Calculated properties

We ran transition-state theory on r2SCAN+rVV10 on MoO2Cl2 adsorbed on a full inhibitor layer of benzenethiol (bound by PhSH + OH* → C6H5S* + H2O; 2.7 per nm²) on amorphous Al2O3 with 7.2 OH per nm² (1.11 nm² cell) (remark: not checked against measurements; one patch of a glass that a learned potential made; the slab has a lower form; with estimated vibrations) and found that its Arrhenius parameter E_a of molecular desorption at 400 °C is 1.06 eV, its log10 of the attempt frequency for molecular desorption in s⁻¹ at 400 °C is 17.3, its decadic logarithm of the molecular desorption rate constant in s⁻¹ at 250 °C is 7.1, its decadic logarithm of the molecular desorption rate constant in s⁻¹ at 400 °C is 9.4 and its decadic logarithm of the molecular desorption rate constant in s⁻¹ at 550 °C is 10.8.